amorphous InGaZnO₄, In atom (with a share of the trapped electrons; neighbours O at 2.18, 2.18, 2.27 and 2.27 Å; H at 2.28 Å; nearest metal Zn at 2.86 Å; 1.87 Å from the defect) at an O vacancy holding one H (charge -1; as H on metal; the missing O was bonded to 1 In, 1 Ga and 1 Zn; nearest metals In at 1.9 Å, Ga at 2.1 Å, Zn at 2.1 Å, Ga at 2.8 Å and Ga at 3.2 Å) by DFT (r2SCAN) (remark: a learned potential made the glass; it may ionize in a larger cell; metals trap two of the electrons, and in HSE06 such forms are almost never as stable as charge +1) → increase in s-electron count within the atomic sphere relative to the same atom without the defect 0.17
gas-phase reaction Co(MeCp)(C4H6) → Co(MeCp) + butadiene, C4H6: butadiene by ωB97M(2)//PBE0-D3(BJ) (remark: not checked against measurements; far from the other functionals) → reaction enthalpy for bond cleavage at 298 K 427.5 kJ/mol
reaction Rh(acac)3* → Rh(CH3C(O)CHC(CH2)O)(acac)2* + H* on Rh(111) precovered with 5.1 H per nm², 1.57 nm² cell, acac: acetylacetonate by harmonic transition-state theory on r²SCAN+rVV10//rev-vdW-DF2 (remark: the same calculation in rev-vdW-DF2 missed its lab check on clean surfaces' barriers; the slab's lower magnetic state isn't used; may be too fast, as any rise to the separated fragments isn't counted) → decadic logarithm of the forward rate coefficient in s⁻¹ at 200 °C 9.8, decadic logarithm of the forward rate coefficient in s⁻¹ at 300 °C 10.3, decadic logarithm of the forward rate coefficient in s⁻¹ at 400 °C 10.6
Cu(100) with one Cu atom 1.8 Å below the surface replaced by Hf by rev-vdW-DF2 (remark: this method missed its lab check on pure metals) → energy to replace one copper atom with hafnium using the elemental solids as reservoirs 0.01 eV, energy change on moving the impurity to this site from an equivalent site 5.4 Å below the surface -0.12 eV
amorphous Ga₂O₃, O atom (bonded to 3 Ga; 2.82 Å from the defect) (the lower in coupling of 2 such) at an O vacancy (charge 0; the missing O was bonded to 3 Ga; nearest metals Ga at 1.4 Å, Ga at 1.6 Å, Ga at 2.1 Å, Ga at 3.0 Å and Ga at 3.4 Å) by HSE06 on r²SCAN geometries (remark: such values missed their lab check; a learned potential made the glass) → C_Q (e²qQ/h) of ¹⁷O 5.91 MHz
amorphous In-Zn oxide (In:Zn = 1:5), O atom (bonded to 1 In and 3 Zn; 3.77 Å from the defect) at interstitial H (charge +1; as a hydroxyl; nearest metals Zn at 2.4 Å, In at 2.8 Å, Zn at 2.8 Å, Zn at 2.8 Å and In at 2.9 Å) by DFT (r2SCAN) (remark: such values missed their lab check; a learned potential made the glass; includes a lasting rearrangement of the glass; the sign means little, as η is near 1) → C_Q (e²qQ/h) of ¹⁷O 2.70 MHz, quadrupole asymmetry parameter η 0.99
adsorbed MoO₂Cl₂ on tetragonal MoSi₂(112) (Si termination, 19.4 Mo/nm² preadsorbed), supercell area of 1.24 nm² by RPBE//rev-vdW-DF2 (remark: the same calculation in rev-vdW-DF2 missed its lab check on clean surfaces; the surface itself rearranges; an adsorbed state may be short-lived; it may split as it lands) → E_ad (negative = bound) -5.02 eV
clean Ru(0001) surface, reaction C2H5O* → C2H4O + H* at a full inhibitor layer of ethanol (bound by EtOH → C2H5O* + ½ H2; 5.7 per nm²), surface cell area 1.57 nm² by r²SCAN+rVV10 → Bader net atomic charge of the reacting C at the saddle point 0.46 e, Bader net atomic charge of the reacting O at the saddle point -1.07 e, Bader net atomic charge of the reacting H at the saddle point -0.06 e
surface reaction CH₃CH_ads → CH₃_ads + CH_ads over Co(0001) by r²SCAN+rVV10//rev-vdW-DF2 (remark: the same calculation in rev-vdW-DF2 missed its lab check) → forward activation barrier from the adsorbed reactant 1.09 eV
breakdown of CH₃C(CH₃)N already adsorbed on N/Ti-terminated TiN(100) into CH₃CN* and CH₃* by RPBE//rev-vdW-DF2 (remark: not checked against measurements) → ΔE of reaction with adsorbates at infinite separation 0.82 eV
(001) face of silicon (2×1 structure, rest of the surface covered with H), band of the umbrella of SiH3 bonded to Ge (one mode per cell) at the reacting site after the step SiH4(g) → SiH3* + H* (at the two atoms of one dimer (bare Ge and bare Ge)), 2.4 nm² surface cell by DFT-PBEsol (remark: the product may have lower forms) → band position (harmonic approximation) 801 cm⁻¹
unsupported 8-cation-layer HfO₂ (-101) slab cleaved from the monoclinic P21/c phase, 3 HCl adsorbed on each surface per 35 Å² cell by r²SCAN+rVV10 (remark: not checked against measurements; some molecules are loosely bound and turn easily; sensitive to the arrangement of H) → magnitude of the vacuum-level offset between the two faces 0.00 eV, ionisation energy change ΔIE from the bare film (bulk band-edge reference, two-face average) 0.95 eV
P21/c Hf₀.₅Zr₀.₅O₂ with 3.12% of the cations replaced by Ca, charge-balanced by O vacancies at 1.56% site concentration, polar-phase (001) in-plane lattice, ε_∥ = -2%, this phase in its lowest-energy epitaxial orientation, single quasirandom Zr₁₆Hf₁₅CaO₆₃ supercell by r²SCAN+rVV10 → effective coordination number of Ca 5.8, mean bond length of calcium atoms 2.251 Å, effective coordination number of Hf 6.6, mean bond length of hafnium atoms 2.106 Å, effective coordination number of Zr 6.5, mean bond length of zirconium atoms 2.119 Å
all-amorphous Al₂O₃-on-InGaZn₄O₇ stack, In atom (bonded to 4 O at 2.05 to 2.17 Å; 5.0 Å into the amorphous InGaZn4O7 from the interface) in a stack by PBEsol ΔSCF on HSE06 geometries (remark: atoms' shifts narrowly missed their lab check; one small model of the interface) → In 3d binding energy shift relative to the average inside the amorphous InGaZn₄O₇ 0.19 eV, initial-state In 3d CLS (vs. a-InGaZn₄O₇ interior average) 0.17 eV, final-state part of the In 3d CLS (vs. a-InGaZn₄O₇ interior mean) 0.02 eV
amorphous 2:1:1 indium-gallium-zinc oxide, Ga atom (bonded to 4 O; 2.59 Å from the defect) at interstitial H (charge +1; as a hydroxyl; nearest metals In at 2.6 Å, Ga at 2.6 Å, In at 2.6 Å, Ga at 2.6 Å and In at 2.9 Å) by DFT (r2SCAN) (remark: such values missed their lab check; a learned potential made the glass; includes a lasting rearrangement of the glass) → C_Q (e²qQ/h) of ⁷¹Ga -14.3 MHz, quadrupole asymmetry parameter η 0.60
reaction of the silicon oxynitride model cluster Si(OSiH₃)₂(NH₂)-NHSiH₃ with aqueous OH⁻ to break the Si–N bond, 1 M etchant, 3 more waters treated explicitly, associative channel by PBE0-D3(BJ)/SMD//B3LYP-D4 (remark: this method missed its lab check; probably overstates the barrier, as another protonated group would leave first; ωB97M-V's Si-N barriers are far below those from measured etch rates) → Gibbs free energy barrier at 25 °C (largest rise from the reactants or any preceding minimum, including off-path minima) 52.2 kJ/mol, log₁₀(k_TST/s⁻¹) per bond (25 °C, [etchant] = 1 M) 3.6